Computed values

[r²SCAN+rVV10] Hf₂GaN in P6₃/mmc (remark: without scattering by electrons; metallic, and in good metals electrons carry most of the heat; the lattice part leaves out scattering by electrons, so may be too high): electronic thermal conductivity by Wiedemann Franz at 300 K (r2SCAN) = 33.00 W/(m K), lattice thermal conductivity along a at 300 K by the Boltzmann equation in r2SCAN = 14.55 W/(m K), lattice thermal conductivity along b at 300 K by the Boltzmann equation in r2SCAN = 14.55 W/(m K), lattice thermal conductivity along c at 300 K by the Boltzmann equation in r2SCAN = 10.22 W/(m K), mean lattice thermal conductivity with one isotope of each element at 300 K by the Boltzmann equation in r2SCAN = 13.39 W/(m K), lattice thermal conductivity in its best direction at 300 K by the Boltzmann equation in r2SCAN = 14.55 W/(m K)
[r²SCAN+rVV10] Sc₂SiTe in R3̄m (remark: without scattering by electrons; metallic, and in good metals electrons carry most of the heat; the lattice part leaves out scattering by electrons, so may be too high): electronic thermal conductivity by Wiedemann Franz at 300 K (r2SCAN) = 34.00 W/(m K), lattice thermal conductivity along a at 300 K by the Boltzmann equation in r2SCAN = 10.37 W/(m K), lattice thermal conductivity along b at 300 K by the Boltzmann equation in r2SCAN = 10.37 W/(m K), lattice thermal conductivity along c at 300 K by the Boltzmann equation in r2SCAN = 10.29 W/(m K), mean lattice thermal conductivity with one isotope of each element at 300 K by the Boltzmann equation in r2SCAN = 10.84 W/(m K), lattice thermal conductivity in its best direction at 300 K by the Boltzmann equation in r2SCAN = 10.37 W/(m K)
[DFT-HSE06] CuGeAsTe in R3m (remark: without scattering by electrons; metallic, and in good metals electrons carry most of the heat; the lattice part leaves out scattering by electrons, so may be too high): electronic thermal conductivity by Wiedemann Franz at 300 K (r2SCAN) = 15.00 W/(m K), lattice thermal conductivity along a at 300 K by the Boltzmann equation in HSE06 = 12.80 W/(m K), lattice thermal conductivity along b at 300 K by the Boltzmann equation in HSE06 = 12.80 W/(m K), lattice thermal conductivity along c at 300 K by the Boltzmann equation in HSE06 = 10.53 W/(m K), mean lattice thermal conductivity with one isotope of each element at 300 K by the Boltzmann equation in HSE06 = 12.38 W/(m K), lattice thermal conductivity in its best direction at 300 K by the Boltzmann equation in HSE06 = 12.80 W/(m K)
[Boltzmann equation in r²SCAN+rVV10] ZrTe₄ in P4/mcc (remark: without scattering by electrons; metallic, and in good metals electrons carry most of the heat; the lattice part leaves out scattering by electrons, so may be too high): electronic thermal conductivity by Wiedemann Franz at 300 K (r2SCAN) = 8.10 W/(m K), ratio of the best direction's lattice thermal conductivity to the worst's at 300 K by the Boltzmann equation in r2SCAN = 1.62, lattice thermal conductivity in its worst direction at 300 K by the Boltzmann equation in r2SCAN = 3.82 W/(m K), mean lattice thermal conductivity in r2SCAN with dispersion forces at 300 K = 4.6 W/(m K)
[DFT-HSE06] Mg2InN in P63/mmc (remark: without scattering by electrons; metallic, and in good metals electrons carry most of the heat; the lattice part leaves out scattering by electrons, so may be too high): electronic thermal conductivity by Wiedemann Franz at 300 K (r2SCAN) = 18.00 W/(m K), lattice thermal conductivity along a at 300 K by the Boltzmann equation in HSE06 = 9.74 W/(m K), lattice thermal conductivity along b at 300 K by the Boltzmann equation in HSE06 = 9.74 W/(m K), lattice thermal conductivity along c at 300 K by the Boltzmann equation in HSE06 = 2.00 W/(m K), mean lattice thermal conductivity with one isotope of each element at 300 K by the Boltzmann equation in HSE06 = 7.51 W/(m K), lattice thermal conductivity in its best direction at 300 K by the Boltzmann equation in HSE06 = 9.74 W/(m K)
[DFT-r2SCAN] Sc2GeS in R-3m (remark: without scattering by electrons; metallic, and in good metals electrons carry most of the heat; the lattice part leaves out scattering by electrons, so may be too high): electronic thermal conductivity by Wiedemann Franz at 300 K = 28.00 W/(m K), lattice thermal conductivity along a at 300 K by the Boltzmann equation in r2SCAN = 13.76 W/(m K), lattice thermal conductivity along b at 300 K by the Boltzmann equation in r2SCAN = 13.76 W/(m K), lattice thermal conductivity along c at 300 K by the Boltzmann equation in r2SCAN = 13.50 W/(m K), mean lattice thermal conductivity with one isotope of each element at 300 K by the Boltzmann equation in r2SCAN = 14.22 W/(m K), lattice thermal conductivity in its best direction at 300 K by the Boltzmann equation in r2SCAN = 13.76 W/(m K)
[DFT-r2SCAN] La₃GdO in Pm3̄m (remark: without scattering by electrons or spins; metallic, and in good metals electrons carry most of the heat; the lattice part leaves out scattering by electrons, so may be too high): electronic thermal conductivity by Wiedemann Franz at 300 K (PBEsol) = 16.00 W/(m K), lattice thermal conductivity along a at 300 K by the Boltzmann equation in r2SCAN = 7.17 W/(m K), lattice thermal conductivity along b at 300 K by the Boltzmann equation in r2SCAN = 7.17 W/(m K), lattice thermal conductivity along c at 300 K by the Boltzmann equation in r2SCAN = 7.17 W/(m K), mean lattice thermal conductivity with one isotope of each element at 300 K by the Boltzmann equation in r2SCAN = 7.34 W/(m K), lattice thermal conductivity in its best direction at 300 K by the Boltzmann equation in r2SCAN = 7.17 W/(m K)
[DFT-HSE06] Sc2SiS in Cmcm (remark: without scattering by electrons; metallic, and in good metals electrons carry most of the heat; the lattice part leaves out scattering by electrons, so may be too high): electronic thermal conductivity by Wiedemann Franz at 300 K (r2SCAN) = 19.00 W/(m K), lattice thermal conductivity along a at 300 K by the Boltzmann equation in HSE06 = 19.55 W/(m K), lattice thermal conductivity along b at 300 K by the Boltzmann equation in HSE06 = 8.94 W/(m K), lattice thermal conductivity along c at 300 K by the Boltzmann equation in HSE06 = 21.34 W/(m K), mean lattice thermal conductivity with one isotope of each element at 300 K by the Boltzmann equation in HSE06 = 16.82 W/(m K), lattice thermal conductivity in its best direction at 300 K by the Boltzmann equation in HSE06 = 21.34 W/(m K)
[r²SCAN+rVV10] Nb₃N₂ in R3̄c (remark: without scattering by electrons; metallic, and in good metals electrons carry most of the heat; the lattice part leaves out scattering by electrons, so may be too high): electronic thermal conductivity by Wiedemann Franz at 300 K (r2SCAN) = 16.00 W/(m K), lattice thermal conductivity along a at 300 K by the Boltzmann equation in r2SCAN = 61.32 W/(m K), lattice thermal conductivity along b at 300 K by the Boltzmann equation in r2SCAN = 61.32 W/(m K), lattice thermal conductivity along c at 300 K by the Boltzmann equation in r2SCAN = 61.57 W/(m K), mean lattice thermal conductivity with one isotope of each element at 300 K by the Boltzmann equation in r2SCAN = 61.46 W/(m K), lattice thermal conductivity in its best direction at 300 K by the Boltzmann equation in r2SCAN = 61.57 W/(m K)